Q: What does PET-OMat-S (machine-learned potential) give for ordered Cs₃.₅K₂.₅InAs₃ (space group Pm, No. 6) (remark: doubtful: the cell and its end members may not have kept one structure)?
A: The formation energy referenced to the P21/m phases of Cs₆InAs₃ and K₆InAs₃ is 12.41 meV per atom.